Computed values

Compound  Case  Functional  Remark  Result
isolated slab with 4 metal-atom layers built from bulk ferroelectric Pca21 Hf0.5Zr0.5O2 in the (001) orientation  bulk P_s along c, interleaved Hf and Zr atomic layers, nothing adsorbed, faces named from the direction of P_s as cut  HSE06 on r2SCAN+rVV10 geometries  not checked against measurements; the film left that phase as it relaxed, and what it became depends on the search  surface excess energy per unit area relative to the parent crystal, averaged over both sides 1.357 J m⁻²; energy with respect to the bulk monoclinic (P21/c) phase 627.0 meV per cation; vacuum level difference between the polar faces (positive minus negative) 0.00 eV
free-standing ZrO2 slab (parent phase: cubic Fm-3m, orientation: (111), cation layers: 5)  surface loading of 2 H2O for every 45 Å² of each face  PBEsol on r2SCAN+rVV10 geometries  not checked against measurements; the film left that phase as it relaxed, and what it became depends on the search  surface excess energy per unit area relative to the parent crystal and gaseous H2O at 0 K, averaged over both sides 0.034 J m⁻²; total energy referenced to the bulk monoclinic (P21/c) crystal and isolated H2O molecules at T = 0 K 152.9 meV per cation
isolated slab with 5 metal-atom layers built from bulk ferroelectric Pca21 HfO2 in the (111) orientation  polarization along c, chlorine substituted for oxygen 2:1 on both surfaces, 1 O replaced per surface per 45 Å² cell  r2SCAN+rVV10  not checked against measurements; includes the effect of the field from its faces' net charge  area-normalized excess energy ΔE/2A (average of both faces, relative to the crystal and free HCl and H2O at 0 K) 1.077 J m⁻²; E − E_ref (ref.: bulk monoclinic P21/c with isolated HCl and H2O at 0 K) 346.8 meV per cation; ΔE per O → 2 Cl exchange vs. the bare slab (HCl in, H2O out, negative if favorable) -1.923 eV